First-principles data

V_Si near the fully strained Si0.5Ge0.5/Si(001) heterointerface, site with 4 bonded Si neighbours, 2.0 Å into Si from interface 1
functional: TASK
remark: one site in one model; shallow levels aren't counted; a nearby site is lower; a lower state of another sort isn't counted
energetically favoured charge state with EF at the top of the Si0.5Ge0.5 valence band: 0.00 e
lowest-energy charge state with the Fermi level at the Si0.5Ge0.5 CBM: -2 e

H_i near the SiO2/Si0.5Ge0.5(001) interface, Si0.5Ge0.5 strained to Si, 0.4 Å from interface 1 in a-SiO2, bonded to 1 Si for q = +1 and to 1 Si for q = -1
functional: r2SCAN meta-GGA
remark: one site in one model; shallow levels aren't counted; includes a wider rearrangement of the stack
energetically favoured charge state with EF at the top of the Si0.5Ge0.5 valence band: 1 e
lowest-energy charge state with the Fermi level at the Si0.5Ge0.5 CBM: -1 e